Computed values

ScSeI (Pmmn) was studied in r²SCAN+rVV10, where its Sc 3d orbital occupancy per atom equals 1.6, its Se 4p orbital occupancy per atom equals 4.7, its mean energy of the filled selenium 4p states measured from the valence band edge equals -2.30 eV, its I 5p orbital occupancy per atom equals 5.3 and its mean energy of the filled iodine 5p states measured from the valence band edge equals -1.87 eV. Within r²SCAN+U, LiFeInF6 (P42nm) is found to have a Fe 3d orbital occupancy per atom of 6.1, a mean energy of the filled iron 3d states measured from the valence band edge of -3.23 eV, an In 5s orbital occupancy per atom of 0.4, a mean energy of the filled indium 5s states measured from the valence band edge of -7.72 eV, an In 5p orbital occupancy per atom of 0.5 and a mean energy of the filled indium 5p states measured from the valence band edge of -6.14 eV.